r2SCAN molecular dynamics gives one impact of a neutral 50 eV Ar atom on bare Si(100), with buckled dimers (p(2×2)) (incident at 55° from the normal, on a line that passes 1.52 Å from Si 0.7 Å below the top and 1.34 Å from Si 1.4 Å below the top, slab at 0 K) (remark: one trajectory, not a mean) an Ar projectile depth at deepest penetration (from the topmost host atom, positive downward) of 0.03 angstrom, a minimum projectile–Si distance along the trajectory of 1.42 angstrom and a largest recoil energy imparted to any one silicon atom of the target of 23.89 eV.
r2SCAN molecular dynamics predicts that one impact of a neutral 25 eV Ar atom on free monolayer of h-BN (incident along the normal, on a line that passes 0.08 Å from N at the top and 1.38 Å from B at the top, slab at 0 K) (remark: one trajectory, not a mean) has an Ar projectile depth at deepest penetration (from the topmost host atom, positive downward) of -0.71 angstrom, a minimum projectile–B distance along the trajectory of 1.93 angstrom, a minimum projectile–N distance along the trajectory of 1.73 angstrom, a largest recoil energy imparted to any one boron atom of the target of 1.58 eV and a largest recoil energy imparted to any one nitrogen atom of the target of 10.92 eV.
r2SCAN molecular dynamics gives one impact of a neutral 15 eV Ar atom on clean MgO(100) (incident along the normal, on a line that passes 1.09 Å from O at the top and 1.11 Å from Mg at the top, slab at 0 K) (remark: one trajectory, not a mean) an Ar projectile depth at deepest penetration (from the topmost host atom, positive downward) of -0.85 angstrom, a minimum projectile–Mg distance along the trajectory of 1.78 angstrom and a minimum projectile–O distance along the trajectory of 1.93 angstrom.
r2SCAN molecular dynamics gives one impact of a neutral 50 eV Ar atom on clean Cu(111) (θ_i = 55° from the normal, impact parameters b_1 = 1.26 Å and b_2 = 0.38 Å (both top-layer Cu), T_s = 0 K) (remark: one trajectory, not a mean) an Ar projectile depth at deepest penetration (from the topmost host atom, positive downward) of -1.21 angstrom, a minimum projectile–Cu distance along the trajectory of 1.46 angstrom and a largest recoil energy imparted to any one copper atom of the target of 9.07 eV.
r2SCAN molecular dynamics predicts that one impact of a neutral 25 eV Ar atom on β-Si₃N₄(0001) covered with OH (6.0 nm⁻²) and NH (6.0 nm⁻²) (normal incidence, aimed 0.1 Å from the highest Si atom, on a line passing 0.96 Å from O 1.2 Å above the top and 1.84 Å from H 1.1 Å above the top, slab at 0 K) (remark: one trajectory, not a mean) has an Ar projectile depth at deepest penetration (from the topmost host atom, positive downward) of -1.21 angstrom, a minimum projectile–H distance along the trajectory of 1.70 angstrom, a minimum projectile–N distance along the trajectory of 2.07 angstrom, a minimum projectile–O distance along the trajectory of 1.75 angstrom and a minimum projectile–Si distance along the trajectory of 1.77 angstrom.
r2SCAN molecular dynamics gives one impact of a neutral 25 eV Ar atom on hydroxylated monoclinic HfO2(001), with 7.6 bridging OH per nm², after adding 7.6 HF per nm² (incident along the normal, aimed at a point 0.1 Å from the highest Hf atom, on a line that passes 0.70 Å from F at the top and 1.99 Å from H at the top, slab at 0 K) (remark: one trajectory, not a mean) an Ar projectile depth at deepest penetration (from the topmost host atom, positive downward) of -0.11 angstrom, a minimum projectile–F distance along the trajectory of 1.61 angstrom, a minimum projectile–H distance along the trajectory of 2.04 angstrom, a minimum projectile–Hf distance along the trajectory of 2.15 angstrom and a minimum projectile–O distance along the trajectory of 2.03 angstrom.